r²SCAN on r²SCAN+rVV10 geometries gives intact adsorbed GaCl3 on amorphous HfO2 surface with OH at an areal density of 6.7 nm⁻² (surface coverage 0.84 nm⁻²) (remark: one small patch, and a learned potential made the glass; a bond of the surface opens) a ΔE_vac (adsorbate-covered minus adsorbate-free surface) of 0.66 eV.

r²SCAN on r²SCAN+rVV10 geometries gives intact adsorbed hexafluoroacetylacetone (enol) on p(2×2) asymmetric-dimer reconstruction of clean Ge(100) (surface coverage 0.78 nm⁻²) a ΔE_vac (adsorbate-covered minus adsorbate-free surface) of 0.41 eV.

r²SCAN on r²SCAN+rVV10 geometries predicts that the adsorbed product of the step N-H* + Sb(OEt)3 → N-Sb(OEt)2* + EtOH on NH2/NH-terminated β-Si3N4(0001) with 6.0 NH2 nm⁻² and 6.0 NH nm⁻² (surface coverage 0.67 nm⁻²) (remark: the product may have lower forms) has a ΔE_vac (adsorbate-covered minus adsorbate-free surface) of 0.26 eV.

r²SCAN on r²SCAN+rVV10 geometries gives the adsorbed product of the step O-H* + WF6 → O-WF5* + HF on (110)-oriented GaAs whose outermost Ga atoms each carry one OH and whose outermost As atoms each carry one H (surface coverage 0.74 nm⁻²) (remark: the surface is metastable, as it has a lower form; the product may have lower forms) a ΔE_vac (adsorbate-covered minus adsorbate-free surface) of 0.71 eV.